First-principles data

Ga5SiTe4 (I4/m) by HSE06 -> cell volume per atom 26.0 Å³ per atom